First-principles data

According to HSE06 on r2SCAN geometries, an O atom (bonded to 1 In and 2 Ga; 3.77 Å from the defect) at an O vacancy (charge +2; the missing O was bonded to 3 Ga; nearest metals Ga at 1.8 Å, Ga at 1.9 Å, Ga at 3.3 Å, Ga at 3.5 Å and Ga at 3.6 Å) in amorphous In-Ga oxide (In:Ga = 1:5) (remark: such values missed their lab check; a learned potential made the glass; includes a lasting rearrangement of the glass; the sign means little, as η is near 1) has a quadrupole coupling C_Q of ¹⁷O of 4.23 MHz.

At the HSE06 on r2SCAN geometries level, an O atom (bonded to 1 Ga and 2 Zn; 3.86 Å from the defect) at interstitial H (charge -1; as a hydroxyl; nearest metals Zn at 2.4 Å, Zn at 2.4 Å, Ga at 2.5 Å, Zn at 2.9 Å and Zn at 3.1 Å) in amorphous gallium zinc oxide with an atomic Ga:Zn ratio of 1:2 (remark: such values missed their lab check; a learned potential made the glass; metals trap two of the electrons, and in HSE06 such forms are almost never as stable as charge +1; includes a lasting rearrangement of the glass) shows a quadrupole coupling C_Q of ¹⁷O of 4.81 MHz.